monoclinic HfO2 in P21/c, Al on Hf's site next to interstitial Cu, charge +3, spin 1/2, about C1 symmetry, nucleus: Cu with 5 O at 1.80 to 2.36 Å, 1 Al at 2.53 Å and 1 Hf at 2.68 Å, part of the defect, 3.24 Å from the atom with the most spin by HSE06 (remark: transition-metal guests' couplings missed their lab check) => copper-63 hyperfine interaction along the principal axis of weakest coupling -0.84 MHz, ⁶³Cu principal hyperfine coupling constant (intermediate in magnitude) 1.17 MHz, ⁶³Cu hyperfine A-tensor eigenvalue with the largest absolute value -4.82 MHz, core-polarization contribution to the isotropic hyperfine coupling constant of ⁶³Cu 0.24 MHz